{"formula": "orthorhombic Mg7Zn8AlOF31", "sg": "No. 35", "xc": "r²SCAN+rVV10", "shear modulus [GPa]": 46, "modulus of elasticity in tension [GPa]": 122}
{"formula": "LaI2Cl", "sg": "I4/m", "xc": "r²SCAN+rVV10", "shear modulus [GPa]": 13, "modulus of elasticity in tension [GPa]": 33}